DFT results

| Compound | Symmetry | Method | Result |
|---|---|---|---|
| rhombohedral SnLa2PbO6 | R3 | MACE-MPA-0+D3(BJ) (machine-learned potential) | shear modulus (VRH average) 32.02 GPa; Young's modulus E in the Hill approximation 87.15 GPa; elastic stiffness coefficient c11 183.0 GPa; elastic stiffness coefficient c12 117.3 GPa; elastic stiffness coefficient c13 82.13 GPa; elastic stiffness coefficient c33 97.89 GPa |
| trigonal KCs2I3 | P-3m1 | PET-MAD-S 1.6 (machine-learned potential) | shear modulus (VRH average) 5.50 GPa; Young's modulus E in the Hill approximation 13.84 GPa; elastic stiffness coefficient c11 15.72 GPa; elastic stiffness coefficient c12 4.32 GPa; elastic stiffness coefficient c13 7.67 GPa; elastic stiffness coefficient c33 15.22 GPa |
| cubic RhZrLiGe | F-43m | PET-OMAD-S (machine-learned potential) | shear modulus (VRH average) 55.81 GPa; Young's modulus E in the Hill approximation 147.8 GPa; elastic stiffness coefficient c11 179.8 GPa; elastic stiffness coefficient c12 120.6 GPa; elastic stiffness coefficient c44 85.26 GPa; Poisson's ratio (Voigt–Reuss–Hill average) 0.324 |
| Ge3C | R3m | PET-OMAD-S (machine-learned potential) | shear modulus (VRH average) 50.95 GPa; Young's modulus E in the Hill approximation 129.7 GPa; elastic stiffness coefficient c11 152.2 GPa; elastic stiffness coefficient c12 53.98 GPa; elastic stiffness coefficient c13 60.55 GPa; elastic stiffness coefficient c33 212.5 GPa |
| La6Cd3In | Pmm2 | DFT (r2SCAN) | shear modulus (VRH average) 9.25 GPa; Young's modulus E in the Hill approximation 25.79 GPa; Poisson's ratio (Voigt–Reuss–Hill average) 0.394; vL (polycrystal) 2.812 km s⁻¹; S-wave velocity of the polycrystalline material 1.175 km s⁻¹; Debye temperature ΘD from the average sound velocity 124.8 K |
| cubic Cu4YCa | F-43m | MACE-MPA-0 (machine-learned potential) | shear modulus (VRH average) 25.01 GPa; Young's modulus E in the Hill approximation 67.06 GPa; elastic stiffness coefficient c11 97.26 GPa; elastic stiffness coefficient c12 56.66 GPa; elastic stiffness coefficient c44 28.75 GPa; Poisson's ratio (Voigt–Reuss–Hill average) 0.341 |
| W3RhAl4 | Cmmm | PET-OMat-S (machine-learned potential) | shear modulus (VRH average) 70.53 GPa; Young's modulus E in the Hill approximation 186.9 GPa; Poisson's ratio (Voigt–Reuss–Hill average) 0.325; vL (polycrystal) 5.100 km s⁻¹; S-wave velocity of the polycrystalline material 2.595 km s⁻¹; Debye temperature ΘD from the average sound velocity 350.2 K |
| tetragonal Zn2AgZr3 | P4mm | MACE-MPA-0 (machine-learned potential) | shear modulus (VRH average) 33.80 GPa; Young's modulus E in the Hill approximation 90.11 GPa; elastic stiffness coefficient c11 119.5 GPa; elastic stiffness coefficient c12 62.76 GPa; elastic stiffness coefficient c13 83.11 GPa; elastic stiffness coefficient c33 115.1 GPa |
| rhombohedral LaNa2AgI6 | R3 | DFT-PBEsol | shear modulus (VRH average) 5.35 GPa; Young's modulus E in the Hill approximation 14.70 GPa; elastic stiffness coefficient c11 24.95 GPa; elastic stiffness coefficient c12 14.86 GPa; elastic stiffness coefficient c13 16.44 GPa |
| cubic InLiC | F-43m | DFT-PBEsol | shear modulus (VRH average) 79.33 GPa; Young's modulus E in the Hill approximation 188.5 GPa; elastic stiffness coefficient c11 242.9 GPa; elastic stiffness coefficient c12 29.55 GPa; elastic stiffness coefficient c44 64.96 GPa |
| cubic Mg6GeO8 | Fm-3m | PET-OMat-S (machine-learned potential) | shear modulus (VRH average) 96.43 GPa; Young's modulus E in the Hill approximation 233.5 GPa; elastic stiffness coefficient c11 234.9 GPa; elastic stiffness coefficient c12 84.40 GPa; elastic stiffness coefficient c44 113.8 GPa; Poisson's ratio (Voigt–Reuss–Hill average) 0.211 |
| trigonal Cd3Sb2 | P-3m1 | PET-MAD-S 1.6 (machine-learned potential) | shear modulus (VRH average) 8.61 GPa; Young's modulus E in the Hill approximation 24.27 GPa; elastic stiffness coefficient c11 63.81 GPa; elastic stiffness coefficient c12 44.70 GPa; elastic stiffness coefficient c13 26.60 GPa; elastic stiffness coefficient c33 79.35 GPa |
| PtCuPS2 | Cmc21 | DFT-PBEsol | shear modulus (VRH average) 52.46 GPa; Young's modulus E in the Hill approximation 139.4 GPa; Poisson's ratio (Voigt–Reuss–Hill average) 0.329; vL (polycrystal) 5.332 km s⁻¹; S-wave velocity of the polycrystalline material 2.693 km s⁻¹; Debye temperature ΘD from the average sound velocity 355.0 K |
| tetragonal GaAgSiSe4 | I-4 | DFT-PBEsol | shear modulus (VRH average) 17.71 GPa; Young's modulus E in the Hill approximation 45.69 GPa; elastic stiffness coefficient c11 54.75 GPa; elastic stiffness coefficient c12 19.11 GPa; elastic stiffness coefficient c13 32.25 GPa |
| monoclinic Pd8NbZr3 | C2/m | PET-MAD-S 1.6 (machine-learned potential) | shear modulus (VRH average) 44.29 GPa; Young's modulus E in the Hill approximation 121.0 GPa; Poisson's ratio (Voigt–Reuss–Hill average) 0.366; vL (polycrystal) 4.579 km s⁻¹; S-wave velocity of the polycrystalline material 2.102 km s⁻¹; Debye temperature ΘD from the average sound velocity 275.3 K |
| tetragonal LaSi2NbO8 | I-4 | PET-OMat-S+D3(BJ) (machine-learned potential) | shear modulus (VRH average) 65.64 GPa; Young's modulus E in the Hill approximation 177.1 GPa; elastic stiffness coefficient c11 337.4 GPa; elastic stiffness coefficient c12 173.4 GPa; elastic stiffness coefficient c13 134.1 GPa; elastic stiffness coefficient c33 239.3 GPa |
| monoclinic Hg3SSeTe | Cm | SevenNet-0 (machine-learned potential) | shear modulus (VRH average) 8.30 GPa; Young's modulus E in the Hill approximation 23.24 GPa; Poisson's ratio (Voigt–Reuss–Hill average) 0.400; vL (polycrystal) 2.598 km s⁻¹; S-wave velocity of the polycrystalline material 1.060 km s⁻¹; Debye temperature ΘD from the average sound velocity 113.1 K |
| rhombohedral Al4NAs2P | R3m | GFN1-xTB (tight binding) | shear modulus (VRH average) 29.16 GPa; Young's modulus E in the Hill approximation 77.02 GPa; elastic stiffness coefficient c11 120.0 GPa; elastic stiffness coefficient c12 54.80 GPa; elastic stiffness coefficient c13 41.50 GPa; elastic stiffness coefficient c33 129.1 GPa |
| trigonal HgCd5S5Se | P3m1 | Stillinger-Weber (force field) | shear modulus (VRH average) 36.49 GPa; Young's modulus E in the Hill approximation 90.99 GPa; elastic stiffness coefficient c11 110.7 GPa; elastic stiffness coefficient c12 35.66 GPa; elastic stiffness coefficient c13 32.46 GPa; elastic stiffness coefficient c33 116.2 GPa |
| tetragonal CuLaCa2Ba | P4/mmm | MACE-MPA-0 (machine-learned potential) | shear modulus (VRH average) 10.85 GPa; Young's modulus E in the Hill approximation 27.79 GPa; elastic stiffness coefficient c11 35.04 GPa; elastic stiffness coefficient c12 11.79 GPa; elastic stiffness coefficient c13 14.08 GPa; elastic stiffness coefficient c33 40.62 GPa |
| trigonal Hg3Cd3Se5Te | P3m1 | N12 | shear modulus (VRH average) 15.19 GPa; Young's modulus E in the Hill approximation 40.99 GPa; elastic stiffness coefficient c11 70.42 GPa; elastic stiffness coefficient c12 35.34 GPa; elastic stiffness coefficient c13 30.45 GPa; elastic stiffness coefficient c33 74.63 GPa |
| W2SiGe3 | Amm2 | PET-MAD-S 1.6 (machine-learned potential) | shear modulus (VRH average) 145.2 GPa; Young's modulus E in the Hill approximation 344.3 GPa; Poisson's ratio (Voigt–Reuss–Hill average) 0.185; vL (polycrystal) 5.686 km s⁻¹; S-wave velocity of the polycrystalline material 3.533 km s⁻¹; Debye temperature ΘD from the average sound velocity 474.4 K |
| ZrNiSi | Imma | SevenNet-l3i5 (machine-learned potential) | shear modulus (VRH average) 73.96 GPa; Young's modulus E in the Hill approximation 191.7 GPa; Poisson's ratio (Voigt–Reuss–Hill average) 0.296; vL (polycrystal) 6.082 km s⁻¹; S-wave velocity of the polycrystalline material 3.273 km s⁻¹; Debye temperature ΘD from the average sound velocity 448.5 K |
| tetragonal Al2AuTi3 | P4/mmm | MACE-MPA-0 (machine-learned potential) | shear modulus (VRH average) 62.68 GPa; Young's modulus E in the Hill approximation 162.6 GPa; elastic stiffness coefficient c11 203.1 GPa; elastic stiffness coefficient c12 74.80 GPa; elastic stiffness coefficient c13 114.0 GPa; elastic stiffness coefficient c33 192.6 GPa |